When SiO2 (alpha-quartz, P3121) is measured, the Debye temperature is 572 K (single crystal, 298 K, from elastic constants). When SiO2 (amorphous) is measured, the Poisson's ratio is 0.17 (glass) and the transverse speed of sound is 3.76 km/s. When SiO2 (amorphous, fused quartz) is measured, the longitudinal speed of sound is 5.96 km/s. At the GGA-PBEsol level, pyrite-type SiO2 (Pa-3) shows a Poisson's ratio (Hill average) of 0.222, a longitudinal speed of sound in a polycrystal of 11.83 km/s, a transverse speed of sound in a polycrystal of 7.074 km/s and an elastic Debye temperature of 1199 K.

According to MN15, CuCl2 (P2_1/c) has a theoretical band gap of 3.60 eV.

According to OFR2, PbZnSSe (P2/m) has a density of states within about 0.2 eV of the Fermi level of 0.199 states/eV per atom.

At the SevenNet-0+D3(BJ) (machine-learned potential) level, Ba2TiOS3 (Immm) shows a bulk modulus of 85 GPa.